Computed values

With PBEsol on HSE06 geometries, we obtain for H in an interstitial position (H_i) in monoclinic HZO [Pc, No. 7] (polar orthorhombic phase, Hf and Zr in alternate (001) planes, charge 0, spin 1/2, about C1 symmetry, nucleus: Zr with 7 O at 2.10 to 2.29 Å and 1 H at 2.56 Å, with the most spin) (remark: hardly checked against measurements for such a metal; this charge is never the stable one; much of the isotropic part may be the PAW potential's error; the isotropic part is numerically unsure by about 3 MHz; the orbital term is left out, and may be large; the isotropic part lacks core polarization) an a_iso(⁹¹Zr) of 29.9 MHz.

With LAK on r2SCAN geometries, we obtain for an O atom (bonded to 3 In; 3.34 Å from the defect) at an O vacancy (charge 0; the missing O was bonded to 3 In and 1 Ga; nearest metals In at 1.5 Å, In at 2.1 Å, In at 2.4 Å, Ga at 2.8 Å and In at 3.7 Å) in amorphous phase of InGaZnO4 (270 K/ps quench) (remark: such values missed their lab check; a learned potential made the glass) a C_Q(¹⁷O) of 3.96 MHz.

Calculations on an ordered monolayer of the thiol C12H26S (R-SH → RS* + ½ H2, R = dodecyl) on W(110) (clean surface) (packing density 3.54 molecules/nm², 1 per supercell) with rev-vdW-DF2 (remark: this kind of calculation missed its lab check; such tilts were far too large) yield a tilt angle of the tails relative to the surface normal of 50 degrees.

With HSE06 + transition-state theory with a kT/h prefactor, we obtain for host O atom near the interface of a-HfO2 on a-InGa3Zn2O8 (0.7 Å into the amorphous InGa3Zn2O8 from interface 2, total charge +1, reaction: O-H → H on another O, sought towards the channel's middle) (remark: one path at one site in one model; an end point may not be fully relaxed; may include a change elsewhere in the stack; the products have a lower arrangement; not checked against measurements) a log10 of the ZPE-corrected reverse rate constant in s⁻¹ at 125 °C of 10.1 and a log10 of the ZPE-corrected reverse rate constant in s⁻¹ at 400 °C of 11.5.

Calculations on the gas-phase ion-pair formation e⁻ + TiF4(OMe2) → TiF4⁻ + Me2O⁺ + e⁻ with ωB97M-V//ωB97X-D3(BJ) (remark: not checked against measurements) yield a thermodynamic energy threshold E_thr at 0 K of 8.61 eV.

With PBEsol on HSE06 geometries, we obtain for a Fe atom occupying a Hf lattice site (FeHf) in baddeleyite-type hafnia (charge -2, spin 2, about C1 symmetry, nucleus: O with 2 Hf at 1.99 to 2.01 Å and 1 Fe at 2.15 Å, 2.15 Å from the atom with the most spin) a ¹⁷O isotropic hyperfine coupling constant of -9.61 MHz, an anisotropic ¹⁷O hyperfine coupling constant b (A∥ = a + 2b) of -2.50 MHz, a ¹⁷O NQCC of -0.48 MHz and an integrated spin magnetization in the atom's Voronoi volume of 0.074 electrons.

With PBEsol ΔSCF on r2SCAN+rVV10 geometries, we obtain for a surface Al atom (bonded to H and 3 O; 0.7 Å above the adsorbate-free surface's top heavy atom) beside reacted SiH2I2 (split into SiH (on O), H (on Al) and 2 × I (on Al)) on bare α-Al2O3(0001) (coverage 0.73 per nm²) (remark: its lab check passed, but had no case like this; other products may be lower) a ΔBE(Al 2p3/2) vs. the substrate peak of -0.81 eV.

With optB88-vdW on rev-vdW-DF2 geometries, we obtain for an ordered monolayer of the aminosilane C14H16F17NSi (O-H* + R-SiMe2(NMe2) → O-SiMe2R* + HNMe2, R = 1H,1H,2H,2H-perfluorodecyl) on (0001) face of α-quartz (SiO2) carrying 9.7 geminal silanol groups per square nanometre (packing density 1.95 molecules/nm², 2 per supercell) (remark: this kind of calculation missed its lab check; such changes were mostly too negative) a coating-induced vacuum level shift without band bending of -0.22 eV.

Calculations on (Al, V) co-doped rutile TiO2 with 1 Al and 1 V on Ti sites in 16 formula units (lowest-energy config. found, zero-stress cell, s.g. Cm, ideal-rutile axes a ≤ b, monodomain, const. strain, 0 K) with r2SCAN+rVV10 with PBEsol's Born charges and ε∞ (remark: this method missed its lab check; the cell is polar, so this may be a frozen ferroelectric's response; undoped rutile TiO2 comes out much too soft) yield a static relative permittivity εr (lowest principal value) of 116, an intermediate principal component of the diagonalized static dielectric tensor of 160 and a largest principal static dielectric constant of 189.

Calculations on a Ga atom (bonded to 4 O; 3.29 Å from the defect) at an O vacancy holding one H (charge -1; as H on metal; the missing O was bonded to 2 In and 1 Ga; nearest metals Ga at 1.7 Å, In at 2.3 Å, In at 2.4 Å, Ga at 3.1 Å and In at 3.2 Å) in a-In-Ga-O (cation ratio In:Ga = 1:1) with LAK on r2SCAN geometries (remark: such values missed their lab check; a learned potential made the glass; metals trap two of the electrons, and in HSE06 such forms are almost never as stable as charge +1) yield a C_Q(⁷¹Ga) of 15.7 MHz.

Calculations on 4 atomic planes of hcp Ti(0001) sandwiched between two fcc Ir(111) electrodes (stack listed bottom to top, 16:13:16 surface unit cells, maximum strain 1.8%, twist between close-packed rows of successive crystals 14° then 14°, leads twinned) with PBEsol + Landauer transport (remark: the same calculation in r2SCAN missed its lab check on sharp joins of pure metals; an idealized interface) yield a RA of 2.22 fΩ m², an average electron reflection coefficient of 81.0 % and a specific Landauer conductance (per unit area) of 0.3649 ×10¹⁵ S/m².

With PBEsol on r2SCAN+rVV10 geometries, we obtain for a shorted BaTiO3-based FeCAP (P4mm phase, (001) orientation) with Pt(001) electrodes (17 cation layers, TiO2-terminated, -2% biaxial strain, fcc Pt strained to match the film, abrupt interfaces, single domain) (remark: not checked against measurements; sensitive to the k-mesh; carriers spilled into the film in r2SCAN+rVV10, so barriers and fields reflect a pinned band edge, not the interface) an internal electric field along the film normal (positive along the polarization) of -2.0 MV/cm.

With r2SCAN meta-GGA, we obtain for an O atom (bonded to 4 In; 3.99 Å from the defect) at an O vacancy holding one H (charge +1; as H on metal; the missing O was bonded to 4 In; nearest metals In at 2.2 Å, In at 2.3 Å, In at 2.5 Å, In at 2.7 Å and Zn at 2.9 Å) in a-In-Zn-O (cation ratio In:Zn = 5:1) (remark: such values missed their lab check; a learned potential made the glass) a C_Q(¹⁷O) of 1.51 MHz and an asymmetry parameter of the nuclear quadrupole interaction of 0.28.

With transition-state theory on optB88-vdW//r2SCAN+rVV10, we obtain for the reaction N-H* + Ru(tmm)(CO)3 → N-Ru(CO)3(tmm·H)* (Ru(tmm)(CO)3 = tricarbonyl(trimethylenemethane)ruthenium) at a full inhibitor layer of benzoic acid (bound by PhCOOH + NH2* → C7H5O2* + NH3; 4.3 per nm²), less one molecule per cell, on amorphous Si3N4 with 4.3×10¹⁴ cm⁻² NH2 and 4.3×10¹⁴ cm⁻² NH (1.16 nm² supercell, gas pressure 10 Pa) (remark: not checked against measurements; from a constrained structure, not a true saddle; its edge-sharing tetrahedra may be unusually reactive; one patch of a glass that a learned potential made; the slab has a lower form; the true top may be higher; with estimated vibrations) a log10 k_fwd (k_fwd in s⁻¹, adsorbed reactant) at 250 °C of -13.4.

Calculations on the gas-phase dissociative electron attachment e⁻ + AuMe(CNMe) → AuMe + CNMe⁻ (as loosely held pieces) (CNMe: methyl isocyanide) with PBE0-D3(BJ)//ωB97X-D3(BJ) (remark: not checked against measurements) yield a thermodynamic energy threshold E_thr at 0 K of 2.25 eV.

Calculations on interstitial O in a stack of monoclinic HfO2(010) between W(110) electrodes with 5.6 more O per nm² (1.3 Å from the electrode's outer plane at interface 2, 9.4×10¹³ per cm²) with LAK (remark: one site in one model) yield a Bader electrons gained by the electrode from the defect of -1.12 and a net atomic charge of O from Bader analysis of -1.30 e.